Cu2ZnSiTe2S2 (C2, #5), T = 300 K | r²SCAN | third- to second-order force ratio F3/F2 in percent at classical thermal displacements: 21 | four-phonon share of heat-carrying phonon scattering in per cent: 12 | 100 × κC/(κP + κC): 1